First-principles data

crystal	space group	system	theory	remark	result
Se<sub>8</sub>Ti<sub>3</sub>Zr	#8	-	AM05	doubtful: it includes the strain energy of another functional's geometry	E<sub>mix</sub> (ref. ZrSe<sub>2</sub> and TiSe<sub>2</sub>, both P21/m) 13.00 meV/atom
Pt3Al	Pm-3m	-1.2% biaxial strain in the (001) plane	OFR2	-	density of states within about 0.2 eV of the Fermi energy 0.657 states/eV per atom; Fermi velocity averaged over the Fermi surface 3.928 10⁵ m/s; strain-induced change in total energy 4.989 meV/atom; half-trace of the in-plane stress tensor (compression negative) -4.574 GPa
K2AcLaS4	P2/m	-	DFT (LDA)	-	calculated bandgap 2.55 eV
CoFe<sub>5</sub>	#65	-	PET-OMat-S (machine-learned potential)	-	ΔH<sub>f</sub> -0.02 eV atom⁻¹